Formula	Space group	System	Method	Remark	Energy of substitution [eV]
orthorhombic MoW₂O₈	Amm2	substitutional vanadium impurity at the W site (7-fold site), 1-in-6 replacement	r2SCAN	-	-0.72
NiAs-type AlP	-	Cr_Al, 1-in-18 replacement	r2SCAN	-	-0.22
Hf3Zn3N	Fd-3m	Ge substituting for Zn (6-fold site), 1 in 12	PBEsol	-	-0.23
wurtzite BP	-	Li_B, 1-in-24 replacement	PBEsol	-	3.53
NiAs-type AlAs	P63/mmc	Ni substituting for Al, 1 in 18	LDA	doubtful: it includes the strain energy of another functional's geometry	0.90
rhombohedral GaB₄P₅	R3m	Al_Ga, 1-in-4 replacement	r2SCAN	-	-0.32
AlB2-type ScB₂	P6/mmm	Ga_B, 1-in-16 replacement	PET-OMat-S (machine-learned potential)	-	2.37
orthorhombic TiTaRuCo	Pmmm	Mn_Co, 1-in-8 replacement	r2SCAN	-	0.22
tetragonal TaNi₈	I4/mmm	Fe_Ni (next to 11 Ni and 1 Ta), 1-in-24 replacement	PET-OMat-S (machine-learned potential)	-	0.09
tetragonal SrHfO3	I4/mcm	Ta substituting for Sr, 1 in 8	vdW-DF-C09	doubtful: it includes the strain energy of another functional's geometry	7.69
orthorhombic Ba₂Pd₃AgIn₄	C222	Pb_In (site 2 of 3), 1-in-12 replacement	r2SCAN	-	0.19
Ti3Ta3V2C4	P3m1	Hf substituting for Ta (site 2 of 3), 1 in 12	PBEsol	-	-0.06
In2Ge2O7	Fd-3m	Rh substituting for In, 1 in 8	HSE06	-	3.31
monoclinic Y₂NiGe₆	Pm	Zr_Y (10-fold site), 1-in-8 replacement	r2SCAN+SOC	doubtful: it includes the strain energy of another functional's geometry	0.64
Sr2PbO4-type Cd₂SnO₄	-	Ca_Sn, 1-in-4 replacement	MACE-MPA-0 (machine-learned potential)	-	0.88
InVO₄-V	-	W_V, 1-in-4 replacement	LDA	doubtful: it includes the strain energy of another functional's geometry	0.07